First-principles data

crystal & symmetry & system & functional & remark & result \\
\hline
gaseous Fe(C6H6)(C4H6) & - & name: (benzene)(butadiene)iron & PBE0-D3(BJ)//ωB97X-D3(BJ) & not checked against measurements; the double hybrid and the other functionals disagree & IE_v 6.19 eV; adiabatic ionization energy 5.70 eV \\
reaction Ir(MeCp)(chd)* → Ir(cyclo[C(CH2)CHCHCHCH])(chd)* + H* on Ir(211) precovered with 7.7 O per nm² & - & 1.82 nm² cell, chd: 1,3-cyclohexadiene & rev-vdW-DF2 & this method missed its lab check on clean surfaces' barriers; an adsorbate's ring lies on the surface, and has nearly left its metal; an adsorbed state may be short-lived & activation barrier relative to the adsorbed reactant 1.18 eV \\
isolated titanium adatom on the (111) surface of gold subjected to 1.5% tensile biaxial strain & - & - & transition-state theory on RPBE with r²SCAN+rVV10's prefactor & not checked against measurements; only a scale, as the barrier is under 3 kT & k_hop per path along the easiest direction (T = 25 °C) 2.2e+11 s⁻¹; k_hop per path along the easiest direction (T = 100 °C) 3.8e+11 s⁻¹; k_hop per path along the easiest direction (T = 250 °C) 7.2e+11 s⁻¹; k_hop per path along the easiest direction (T = 400 °C) 1e+12 s⁻¹ \\
cubic BAs & F4̄3m & substitutional iodine impurity at the arsenic site, chemical potentials referenced to the elemental phases & HSE06 & not checked against measurements & formation energy for EF in the middle of the band gap 5.73 eV; stable charge state q at midgap EF 2 e; charge-state +2 formation energy (EF at the VB maximum) 3.90 eV; charge-state +1 formation energy (EF at the VB maximum) 4.87 eV; charge-state 0 formation energy (EF at the VB maximum) 6.36 eV \\